DFT results

hybrid DFT (HSE06) gives an O-vacancy defect with NH added, near the a-Al2O3/a-SiO2 heterointerface (at a depth of 1.2 Å in amorphous Al2O3 from interface 1) (remark: one site in one model; the glass itself may hold the carrier; the passivant doesn't stay bonded at the defect; an unsure charge correction; this method missed its lab check) a transition level above valence band of amorphous Al2O3 (+4/+3) of 0.11 eV.